- Li13Mg3Pd5Ge5Te3 in R3m, No. 160: r2SCAN+rVV10 atomic volume 16.7 Å³/atom
- ZnPbP8 in P4/nmm, No. 129: a search for other structures (r2SCAN, from learned potentials' guesses) energy of the lowest competing structure found in a search relative to this crystal 33 meV/atom
- HfOSe in P213, No. 198: r2SCAN+rVV10 total magnetic moment per atom 0.00 μ_B/atom
- (201)-oriented Ga2CN surface in P-4m2, No. 115: r²SCAN γ_surf 0.69 J m⁻²
- VSi2O6 in C2/c, No. 15: r2SCAN+U formation enthalpy -2.84 eV per atom
- Ba-122 in I4/mmm, No. 139: r²SCAN modulus of rigidity 36 GPa, elastic modulus (E) 90 GPa
- PON in I212121: r²SCAN atomic volume 12.4 Å³/atom
- Cs2GeCl2F2 in Fmm2, No. 42: DD-r2SCANH with spin-orbit coupling energy by which the lowest direct gap exceeds the band gap with the DD-r2SCANH functional 0.07 eV